PBEsol predicts that substitutional lithium on the magnesium site (LiMg) (next to 2 Ag, 9 Mg and 3 Rh) in monoclinic AgRhMg3 (C2/c, No. 15) (1 of 18 replaced) has an energy of substitution of 0.25 eV.
HSE06 gives the (010) surface of orthorhombic GaAuSe2 (Pna2_1, No. 33) (8.5-Å-thick slab) a conduction band minimum below the vacuum level of 3.57 eV.
r2SCAN predicts that the (100) surface of tetragonal FeMnCaSi2 (I-4m2, No. 119) (3.8-Å-thick slab) has a largest on-site spin moment of 3.619 μB.
PBEsol predicts that a neutral niobium-on-hafnium antisite (NbHf) (site 4 of 4) in monoclinic NbHf4CN4 (Cm, No. 8) (30-atom supercell) has a density of states N(E) averaged over approximately EF ± 0.4 eV of 0.311 states/eV per atom.
r2SCAN predicts that substitutional gallium on the mercury site (GaHg) (site 1 of 3) in trigonal Zn2Hg3MgTe6 (P3m1, No. 156) (1 of 9 replaced) (remark: doubtful) has an energy of substitution of 0.18 eV.
vdW-DF-C09 gives tetragonal W2S5O (I4/mmm, No. 139) a θD^el of 349.6 K.
r2SCAN+D3(BJ)-ATM predicts that YScAl2O6 (Pmn21) has a mean atomic volume of 9.7 Å³/atom.
r2SCAN+D3(BJ) predicts that a neutral indium-site vacancy (VIn) (site 1 of 6) in rhombohedral AlIn6P5Sb2 (R3m, No. 160) (42-atom host supercell, chemical potentials taken from the elemental phases) (remark: doubtful) has a formation energy of 1.87 eV.
r2SCAN+rVV10 predicts that a neutral O vacancy (next to 1 Sn and 2 Zn) in Zn4HfSnO8 (P2/m) (28-atom cell) has a calculated maximum bandgap in the neighbourhood of the Fermi energy of 2.178 eV and a calculated electronic gap between occupied and empty levels of 2.178 eV.
HSE06 gives the (010) surface of Au2Al (Cmc21) (8.8 Å film) a calculated band gap of 0.00 eV. Experimentally, bulk Au2Al (phase not stated) has a band gap of 0 eV (metallic, no gap).
HSEsol gives a (110)-oriented slab of ZnCo2Si (roughly 11 angstroms thick, using the ordered phase's crystallographic axes, outermost cobalt atoms replaced by iron) a calculated band gap of 0.00 eV.
r2SCAN predicts that the (101) surface of Rh4Pt5Zn (P4/mmm) (5.4 Å film) has a calculated band gap of 0.00 eV.